Compound	System	Method	Length of the new H-Si bond in the product [Å]
otherwise clean Si(001)-2×1, with one Ge atom just under the site	reaction GeH3* → GeH2* + H* (decomposition of an adsorbed fragment; the group's H moves to a surface Si atom that is two bonds from its site) at the two atoms of one dimer (Si-GeH3 and Si-H), 2.36 nm² cell	r2SCAN+rVV10	1.49